Calculated properties

GaAlAs₂ (space group P3m1, #156), under biaxial strain of -0.8% in the (0001) plane
functional: PET-OMat-S (machine-learned potential)
lowest optical-branch frequency at the BZ center (negative for an imaginary mode): 61.72 1/cm

bismuth sulfide (Bi₂S₃) (space group R-3m, #166)
functional: PBE+D3(BJ)
lowest optical-branch frequency at the BZ center (negative for an imaginary mode): 43.25 1/cm

hexagonal diamond silicon, under biaxial strain of +1.2% in the (0001) plane
functional: SevenNet-0 (machine-learned potential)
lowest optical-branch frequency at the BZ center (negative for an imaginary mode): 141.3 1/cm

ZrSiC₂ (space group P3m1, #156)
functional: MACE-MPA-0 (machine-learned potential)
lowest optical-branch frequency at the BZ center (negative for an imaginary mode): -63.52 1/cm

Mn3Co5 (space group Im-3m)
functional: PET-OMat-S (machine-learned potential)
lowest optical-branch frequency at the BZ center (negative for an imaginary mode): 158.3 1/cm

ZnTe (space group P6422), +1.5% biaxial strain in the (0001) plane
functional: DFT (r2SCAN)
lowest optical-branch frequency at the BZ center (negative for an imaginary mode): 52.29 1/cm

vanadium diselenide (VSe₂), 2D sheet, in-plane strain: +2%, biaxial
functional: DFT (PBE)
lowest optical-branch frequency at the BZ center (negative for an imaginary mode): 113.1 1/cm

Cs₂Au₂Br₃Cl₃ (space group Fmm2, #42)
functional: PET-OMAD-S (machine-learned potential)
lowest optical-branch frequency at the BZ center (negative for an imaginary mode): 21.22 1/cm

Al4PN3 (space group P-43m)
functional: DFT (PBE)
lowest optical-branch frequency at the BZ center (negative for an imaginary mode): 238.4 1/cm

HfSiO4 (space group Cmmm)
functional: DFT (r2SCAN)
lowest optical-branch frequency at the BZ center (negative for an imaginary mode): 152.9 1/cm

WSSe, 2D sheet, in-plane strain: -1.5%, biaxial
functional: GFN1-xTB (tight binding)
lowest optical-branch frequency at the BZ center (negative for an imaginary mode): 215.4 1/cm

Na₂HCl (space group R-3m, #166)
functional: PBE+D2
lowest optical-branch frequency at the BZ center (negative for an imaginary mode): 147.5 1/cm

SrCaTi₂O₆ (space group I-42m, #121), under biaxial strain of -1.2% in the (001) plane
functional: DFT (r2SCAN)
lowest optical-branch frequency at the BZ center (negative for an imaginary mode): -51.45 1/cm
average high-frequency dielectric constant: 5.643
long-wavelength refractive index n∞ averaged over polarisation directions: 2.376
Δn (ne − no): -0.007

InGaS₂, 2D sheet, at the lattice parameters of InGaSe₂
functional: PET-OMat-S (machine-learned potential)
lowest optical-branch frequency at the BZ center (negative for an imaginary mode): 52.55 1/cm

TaWAs₂ (space group Pmm2, #25), under biaxial strain of -3.6% in the (100) plane
functional: DFT (PBEsol)
lowest optical-branch frequency at the BZ center (negative for an imaginary mode): 72.22 1/cm

tin dioxide (SnO₂) (space group R32, #155)
functional: PBE+D3
lowest optical-branch frequency at the BZ center (negative for an imaginary mode): -65.45 1/cm

BaHf₃O₆ (space group P4/mmm, #123)
functional: MACE-MPA-0 (machine-learned potential)
lowest optical-branch frequency at the BZ center (negative for an imaginary mode): -229.9 1/cm

wurtzite GaN (space group P63mc), -1% uniaxial strain along [1-100]
functional: Stillinger-Weber (force field)
lowest optical-branch frequency at the BZ center (negative for an imaginary mode): 171.5 1/cm

LiLuO2 (space group R-3m)
functional: MACE-MPA-0 (machine-learned potential)
lowest optical-branch frequency at the BZ center (negative for an imaginary mode): 85.36 1/cm

sulfur (S) (space group P3₁21, #152)
functional: RPBE
remark: doubtful: it relaxed to a cell whose proportions differ from the given one's by over 8%
lowest optical-branch frequency at the BZ center (negative for an imaginary mode): 62.74 1/cm

NbP (space group I41md), -3% uniaxial strain along [110]
functional: WC
lowest optical-branch frequency at the BZ center (negative for an imaginary mode): 185.8 1/cm

ZnIn (space group Pmma, #51)
functional: BLYP
remark: doubtful: it relaxed to a cell whose proportions differ from the given one's by over 8%
lowest optical-branch frequency at the BZ center (negative for an imaginary mode): 10.67 1/cm

cubic potassium bismuthide (space group Fm-3m, #225)
functional: DFT-LDA
lowest optical-branch frequency at the BZ center (negative for an imaginary mode): 59.88 1/cm

AgAlH4 (space group I41/a), on the lattice of NaAlH4
functional: DFT (PBEsol)
lowest optical-branch frequency at the BZ center (negative for an imaginary mode): -90.26 1/cm